{"formula": "hexagonal strontium gallium nitride Sr3GaN3", "sg": "P63/m, #176", "case": "temperature: 900, bands: hse06, carriers: holes, doping: 19", "xc": "AMSET without the carriers' screening of phonons (r2SCAN's bands fitted to HSE06's, with spin-orbit coupling)", "AMSET-calculated hole mobility μh at 900 K [cm² V⁻¹ s⁻¹]": 1, "hole drift mobility along the second-best axis at T = 900 K from AMSET [cm² V⁻¹ s⁻¹]": 0.0, "POP share of the total hole scattering rate at 900 K (pure crystal) [%]": 96, "hole POP scattering rate at 900 K (undoped crystal) [per ps]": 551.2, "AMSET-calculated mobility at 900 K for a hole concentration of 10¹⁹ cm⁻³ [cm² V⁻¹ s⁻¹]": 1, "AMSET electrical conductivity at 900 K for a hole concentration of 10¹⁹ cm⁻³ [S/cm]": 2}
{"formula": "half-Heusler TiPtGe", "case": "temperature: 900, carriers: holes, doping: 19", "xc": "AMSET, without screening, in r2SCAN with spin-orbit coupling", "AMSET-calculated hole mobility μh at 900 K [cm² V⁻¹ s⁻¹]": 16, "AMSET-predicted Seebeck coefficient α at nh = 10¹⁹ cm⁻³ and T = 900 K [μV/K]": 547, "p-type PF_max (AMSET, 900 K) [μW/(cm K²)]": 52.3}
{"formula": "tetragonal potassium zinc tin telluride K2ZnSnTe4", "sg": "I-42m, #121", "xc": "AMSET without the carriers' screening of phonons (r2SCAN's bands fitted to HSE06's, with spin-orbit coupling)", "AMSET-calculated hole mobility μh at 900 K [cm² V⁻¹ s⁻¹]": 6, "p-type PF_max (AMSET, 900 K) [μW/(cm K²)]": 11.3, "AMSET-predicted Seebeck coefficient α at nh = 10¹⁹ cm⁻³ and T = 900 K [μV/K]": 507, "peak p-type ZT at 900 K with an assumed lattice thermal conductivity": 0.75, "hole drift mobility along the second-best axis at T = 900 K from AMSET [cm² V⁻¹ s⁻¹]": 5, "hole POP scattering rate at 900 K (undoped crystal) [per ps]": 290.1}
{"formula": "monoclinic gallium tin selenide Ga4SnSe7", "sg": "Pc, #7", "xc": "AMSET without the carriers' screening of phonons (r2SCAN's bands fitted to HSE06's, with spin-orbit coupling)", "AMSET-calculated hole mobility μh at 900 K [cm² V⁻¹ s⁻¹]": 1, "p-type PF_max (AMSET, 900 K) [μW/(cm K²)]": 1.4, "AMSET-predicted Seebeck coefficient α at nh = 10¹⁹ cm⁻³ and T = 900 K [μV/K]": 536, "peak p-type ZT at 900 K with an assumed lattice thermal conductivity": 0.12, "hole drift mobility along the second-best axis at T = 900 K from AMSET [cm² V⁻¹ s⁻¹]": 0.0, "hole POP scattering rate at 900 K (undoped crystal) [per ps]": 934.4}
{"formula": "trigonal AlSiCN", "sg": "P3m1, #156", "xc": "AMSET without the carriers' screening of phonons (r2SCAN's bands fitted to HSE06's, with spin-orbit coupling)", "AMSET-calculated hole mobility μh at 900 K [cm² V⁻¹ s⁻¹]": 8, "p-type PF_max (AMSET, 900 K) [μW/(cm K²)]": 16.6, "AMSET-predicted Seebeck coefficient α at nh = 10¹⁹ cm⁻³ and T = 900 K [μV/K]": 507, "peak p-type ZT at 900 K with an assumed lattice thermal conductivity": 0.89, "hole drift mobility along the second-best axis at T = 900 K from AMSET [cm² V⁻¹ s⁻¹]": 11, "hole POP scattering rate at 900 K (undoped crystal) [per ps]": 177.0}
{"formula": "orthorhombic Sr2Ge", "sg": "Pnma, #62", "xc": "AMSET without the carriers' screening of phonons (r2SCAN's bands fitted to HSE06's, with spin-orbit coupling)", "AMSET-calculated hole mobility μh at 900 K [cm² V⁻¹ s⁻¹]": 4, "p-type PF_max (AMSET, 900 K) [μW/(cm K²)]": 4.5, "AMSET-predicted Seebeck coefficient α at nh = 10¹⁹ cm⁻³ and T = 900 K [μV/K]": 422, "peak p-type ZT at 900 K with an assumed lattice thermal conductivity": 0.36, "hole drift mobility along the second-best axis at T = 900 K from AMSET [cm² V⁻¹ s⁻¹]": 4, "hole POP scattering rate at 900 K (undoped crystal) [per ps]": 320.9}
{"formula": "wurtzite-derived Zn3MoN4", "xc": "AMSET without the carriers' screening of phonons (r2SCAN's bands fitted to HSE06's, with spin-orbit coupling)", "AMSET-calculated hole mobility μh at 900 K [cm² V⁻¹ s⁻¹]": 2, "p-type PF_max (AMSET, 900 K) [μW/(cm K²)]": 3.9, "AMSET-predicted Seebeck coefficient α at nh = 10¹⁹ cm⁻³ and T = 900 K [μV/K]": 496, "peak p-type ZT at 900 K with an assumed lattice thermal conductivity": 0.30, "hole drift mobility along the second-best axis at T = 900 K from AMSET [cm² V⁻¹ s⁻¹]": 2, "hole POP scattering rate at 900 K (undoped crystal) [per ps]": 350.8}
{"formula": "Bi2O2Se", "sg": "I4/mmm", "xc": "AMSET without the carriers' screening of phonons (r2SCAN's bands fitted to HSE06's, with spin-orbit coupling)", "AMSET-calculated hole mobility μh at 900 K [cm² V⁻¹ s⁻¹]": 3, "p-type PF_max (AMSET, 900 K) [μW/(cm K²)]": 18.9, "AMSET-predicted Seebeck coefficient α at nh = 10¹⁹ cm⁻³ and T = 900 K [μV/K]": 546, "peak p-type ZT at 900 K with an assumed lattice thermal conductivity": 0.97, "hole drift mobility along the second-best axis at T = 900 K from AMSET [cm² V⁻¹ s⁻¹]": 4, "hole POP scattering rate at 900 K (undoped crystal) [per ps]": 631.4}